Computed values

Al4InCuO8 (F-43m), neutral interstitial F, 28-atom cell by DFT-LDA (remark: doubtful: the run may have ended in a false, metastable or unconverged electronic or spin state) -> net spin magnetisation per cell 0.000 μB, maximum local spin moment 0.000 μB
β-Al9Mn3Si, substitutional Ag on the Mn site, 1 in 6 by AM05 (remark: doubtful) -> net spin magnetisation per cell 4.018 μB
SrHfO3 (strontium hafnate) (R-3c), neutral Sr vacancy defect, 30-atom cell by GGA-PBEsol -> net spin magnetisation per cell 1.998 μB
stannite copper cadmium tin selenide (I-42m), substitutional Co on the Cu site, 1 in 8 by GGA-PBEsol (remark: doubtful: the moment doesn't fit the electron count, so bands are partly filled on this k-mesh) -> net spin magnetisation per cell 2.347 μB, maximum local spin moment 1.808 μB
Al2GaInN4 (P3m1), substitutional C on the N site (site 7 of 8), 1 in 24 by r2SCAN+D3(BJ) (remark: doubtful: the moment doesn't fit the electron count, so bands are partly filled on this k-mesh) -> net spin magnetisation per cell 0.750 μB, maximum local spin moment 0.290 μB
orthorhombic magnesium germanium nitride, substitutional Ni on the Ge site, 1 in 8 by r²SCAN -> net spin magnetisation per cell 4 μB, maximum local spin moment 1.868 μB
Al5P4Sb (I-4), substitutional Sn on the P site, 1 in 16 by r²SCAN -> net spin magnetisation per cell 1 μB, maximum local spin moment 0.154 μB
V2MgCl6 (C2/m), neutral Cl vacancy defect (next to 2 Mg and 1 V), 27-atom cell by r2SCAN+D3(BJ) (remark: not the ground state) -> net spin magnetisation per cell 19 μB, maximum local spin moment 2.826 μB
rock-salt YN (Fm-3m), Cd substituting for Y, 1 in 16 by GGA-PBEsol (remark: doubtful: the moment doesn't fit the electron count, so bands are partly filled on this k-mesh) -> net spin magnetisation per cell 0.778 μB, maximum local spin moment 0.067 μB
CuRaB2O5 (C2), substitutional Au on the Cu site, 1 in 6 by GGA-PBEsol (remark: doubtful: the cell isn't fully relaxed) -> net spin magnetisation per cell 6 μB, maximum local spin moment 0.597 μB
RuLa2BaO6 (R-3), substitutional Eu on the La site, 1 in 8 by GGA-PBEsol -> net spin magnetisation per cell 14.08 μB, maximum local spin moment 6.298 μB
CaO (calcia) (P6_3/mmc), substitutional N on the O site, 1 in 16 by r²SCAN -> net spin magnetisation per cell 1 μB, maximum local spin moment 0.801 μB
VRbBr3 (P6_3/mmc), neutral vanadium vacancy defect, 30-atom cell by r²SCAN -> net spin magnetisation per cell 13 μB, maximum local spin moment 2.487 μB
Ti2HfMgO7 (C2), substitutional F on the O site (site 1 of 4), 1 in 21 by GGA-PBEsol -> net spin magnetisation per cell 1 μB, maximum local spin moment 0.336 μB
ZnFr2F4 (I4/mmm), substitutional S on the F site (next to 1 Zn), 1 in 20 by r²SCAN -> net spin magnetisation per cell 1 μB, maximum local spin moment 0.579 μB
Sr3V2O8 (strontium orthovanadate) (R-3m), substitutional Al on the vanadium site, 25% Al by GGA-PBEsol -> net spin magnetisation per cell 2 μB